Calculated properties

[MS2] HfSSe, nanosheet: ionization energy = 6.06 eV
[rSCAN] ordered W₀.₅Mo₀.₅Se₂, nanosheet, lattice parameters set to WMoS₄ values: ionization energy = 5.29 eV
[r2SCAN meta-GGA] WSe₂, nanosheet: ionization energy = 5.34 eV
[DFT-LDA] ordered PbS₀.₅Se₀.₅, nanosheet (remark: doubtful): ionization energy = 4.64 eV
[PBE+D3] MgCuCl4, sheet: ionization energy = 6.89 eV
[PW91] Sb₄S₃SeTe₂, nanosheet, +1% uniaxial strain along the shortest lattice vector (remark: doubtful): ionization energy = 5.25 eV
[HSE06@PBE] SnPtSe₄, nanosheet: ionization energy = 5.93 eV
[HSE06 hybrid DFT] ordered W₀.₅Mo₀.₅S₂, nanosheet, +1.5% uniaxial strain along the shortest lattice vector: ionization energy = 6.26 eV